Calculations on the tetragonal CuGaTe$_2$ (110)/cubic CdS (110) heterojunction with r2SCAN+rVV10 yield a valence offset (film less substrate) of 1.71 eV.

With r2SCAN+rVV10 with HSE06 band edges, we obtain for the tetragonal CuAlSe$_2$ (110)/rhombohedral InSe (0001) heterojunction a valence offset (film less substrate) of -0.46 eV and a conduction offset (film less substrate) of 0.73 eV.